First-principles data

r2SCAN run on Al4 Ge2 La2 Rh1 (I4/mmm, #139) finished: nearest neighbours (Rh–Al) = 2.52 Å, nearest neighbours (Al–Ge) = 2.80 Å, nearest neighbours (La–Ge) = 3.10 Å
r2SCAN+U run on Ac1 Ir1 Ni1 O6 (P312, #149) finished: nearest neighbours (Ir–O) = 1.92 Å, nearest neighbours (Ni–O) = 1.96 Å, nearest neighbours (Ac–O) = 2.51 Å
r2SCAN run on Ba1 Fe1 H6 Rb1 (F-43m, #216) finished: nearest neighbours (Fe–H) = 1.60 Å, nearest neighbours (Ba–H) = 2.87 Å, nearest neighbours (Rb–H) = 2.87 Å
r2SCAN+rVV10 run on FeMo2O8(O2) (P-1) finished: nearest neighbours (O–O) = 1.20 Å, nearest neighbours (Mo–O) = 1.68 Å, nearest neighbours (Fe–O) = 1.86 Å
r2SCAN run on La4 N4 Y1 (C2/m, #12) finished: nearest neighbours (La–N) = 2.44 Å, nearest neighbours (Y–N) = 2.49 Å
r2SCAN run on Cr1 Ge1 Mn1 Ru1 (I-4m2, #119) finished: nearest neighbours (Cr–Ge) = 2.66 Å, nearest neighbours (Mn–Ru) = 2.66 Å
r2SCAN run on Ba3 O5 Pu2 S2 (Cmcm, #63) finished: nearest neighbours (Pu–O) = 2.19 Å, nearest neighbours (Ba–O) = 2.78 Å, nearest neighbours (Pu–S) = 2.78 Å
r2SCAN+rVV10 run on Rb4 S10 U3 (Cmmm, #65) finished: nearest neighbours (U–S) = 2.43 Å, nearest neighbours (Rb–S) = 3.32 Å
r2SCAN run on Ge1 N1 Y3 (Cmcm, #63) finished: nearest neighbours (Y–N) = 2.43 Å, nearest neighbours (Y–Ge) = 2.97 Å
r2SCAN run on Ni1 P1 Y2 (P21/m, #11) finished: nearest neighbours (Ni–P) = 2.40 Å, nearest neighbours (Y–Ni) = 2.83 Å
r2SCAN run on As1 Cu3 O6 (C2/c, #15) finished: nearest neighbours (As–O) = 1.81 Å, nearest neighbours (Cu–O) = 1.94 Å
r2SCAN+rVV10 run on Br12 C2 Rb1 Y6 (P-1, #2) finished: nearest neighbours (C–C) = 1.42 Å, nearest neighbours (Y–C) = 2.19 Å, nearest neighbours (Y–Br) = 2.76 Å, nearest neighbours (Rb–Br) = 3.59 Å
r2SCAN+U run on O3 Tb1 V1 (P21/c, #14) finished: nearest neighbours (V–O) = 1.98 Å, nearest neighbours (Tb–O) = 2.27 Å
r2SCAN+rVV10 run on As2 Ba6 Pd1 (C2/m, #12) finished: nearest neighbours (Ba–Pd) = 3.18 Å, nearest neighbours (Ba–As) = 3.19 Å
r2SCAN run on Cr1 Ge1 O1 S1 (P1, #1) finished: nearest neighbours (Ge–O) = 1.81 Å, nearest neighbours (Cr–O) = 2.00 Å, nearest neighbours (Cr–S) = 2.45 Å
r2SCAN run on Bi1 Ca3 Na2 O6 (C2/m, #12) finished: nearest neighbours (Bi–O) = 2.29 Å, nearest neighbours (Ca–O) = 2.32 Å, nearest neighbours (Na–O) = 2.45 Å